DFT results

At the DD-PBE0 on HSE06 geometries level, Ta_i in beta-Si3N4 (charge +2, spin 3/2, about S6 symmetry, nucleus: Ta with 6 N at 2.37 Å, part of the defect and with the most spin) (remark: transition-metal guests' couplings missed their lab check; much of the isotropic part may be the PAW potential's error; the PAW potential made test molecules' isotropic parts too large; the orbital term is left out, and may be large; the isotropic part lacks core polarization) shows a ¹⁸¹Ta isotropic hyperfine constant a of 164 MHz.
At the DD-PBE0 on HSE06 geometries level, Ta_Si in diamond cubic Si (charge -1, spin 1, about Td symmetry, nucleus: Ta with 4 Si at 2.49 Å, part of the defect and with the most spin) (remark: transition-metal guests' couplings missed their lab check; much of the isotropic part may be the PAW potential's error; the PAW potential made test molecules' isotropic parts too large; the orbital term is left out, and may be large; the isotropic part lacks core polarization) shows a ¹⁸¹Ta isotropic hyperfine constant a of -111 MHz.